r2SCAN+rVV10 predicts that AuAlBr3Cl in P1 has an electron effective mass of 0.42 m₀. DFT-r2SCAN gives Ba2MoO5 in I4mm an electron effective mass of 3.40 m₀. DFT-r2SCAN predicts that Na4YSc3Se8 in #166 has an electron effective mass of 0.82 m₀. r2SCAN+U predicts that CaLaFeTiO6 in #7 has an electron effective mass of 3.90 m₀. r2SCAN+rVV10 predicts that Rb4HCl2F in #10 has an electron effective mass of 1.10 m₀. DFT-r2SCAN predicts that KC4N3 in P-1 has an electron effective mass of 8.80 m₀. DFT-r2SCAN predicts that CuSeO4 (copper selenate) in #11 has an electron effective mass of 8.80 m₀. r2SCAN+rVV10 predicts that TlInBrCl in #160 has an electron effective mass of 0.56 m₀. r2SCAN+U gives Na2YMoF8 in #10 an electron effective mass of 11.00 m₀. r2SCAN+rVV10 gives RbTbIn2I6 in R3 an electron effective mass of 3.10 m₀. r2SCAN+rVV10 gives K3SmDy2S6 in #12 an electron effective mass of 0.55 m₀. r2SCAN+U+rVV10 predicts that Mg2MnI6 in #162 has an electron effective mass of 1.30 m₀. r2SCAN+rVV10 gives Nd2Te3 (neodymium(III) telluride) in #62 an electron effective mass of 0.39 m₀. DFT-r2SCAN gives BaScS2F in #123 an electron effective mass of 0.42 m₀. r2SCAN+rVV10 gives Cs3CaGe2Br9 in #164 an electron effective mass of 0.46 m₀. r2SCAN+rVV10 gives CuCrO4 (copper(II) chromate) in #74 an electron effective mass of 5.30 m₀. DFT-r2SCAN predicts that Ca3Co2H12 in #164 has an electron effective mass of 1.10 m₀. r2SCAN+rVV10 predicts that K3Na2TlCl6 in C2/m has an electron effective mass of 1.10 m₀. DFT-r2SCAN predicts that beta-magnesium molybdate in #12 has an electron effective mass of 4.70 m₀. DFT-r2SCAN gives BaCu8Mg2V6O26 in Pm an electron effective mass of 22.00 m₀. r2SCAN+U predicts that LiMnF5 in #59 has an electron effective mass of 1.10 m₀. DFT-r2SCAN predicts that henmilite Ca2Cu[B(OH)4]2(OH)4 in P-1 has an electron effective mass of 8.50 m₀. r2SCAN+rVV10 predicts that K2CuAsBr6 in #225 has an electron effective mass of 0.26 m₀. r2SCAN+U+rVV10 predicts that Tl3MoCl7 in Cm has an electron effective mass of 1.80 m₀. r2SCAN+rVV10 predicts that SrLaCuSe2S in #63 has an electron effective mass of 0.66 m₀. DFT-r2SCAN gives CaZrWO6 in #163 an electron effective mass of 4.60 m₀. r2SCAN+U gives CeV3(BO3)4 in #155 an electron effective mass of 36.00 m₀. DFT-r2SCAN gives Tl2CaHgF6 in #2 an electron effective mass of 0.76 m₀. DFT-r2SCAN predicts that Pb2ScSbO6 (lead scandium antimonate) in #15 has an electron effective mass of 0.38 m₀. DFT-r2SCAN gives GdPtF7 in P21/c an electron effective mass of 7.40 m₀. r2SCAN+rVV10 predicts that C3H4N4Na2O7 in #15 has an electron effective mass of 21.00 m₀. DFT-r2SCAN predicts that SnRuIrO6 in P42nm has an electron effective mass of 3.80 m₀.